Calculated properties

DFT (r2SCAN) run on Y4Rh7Si6 (Im-3m) finished: R(450 nm) = 46 %, R(550 nm) = 51 %, R(633 nm) = 55 %, R(650 nm) = 55 %
DFT (r2SCAN) run on EuTaO4 (C2/c) finished: G = 70.9 GPa, E = 184 GPa, Poisson ratio (ν) = 0.29, calculated density = 8.64 g/cm^3, bulk modulus = 147 GPa, universal anisotropy index (5G_V/G_R + K_V/K_R − 6) = 0.27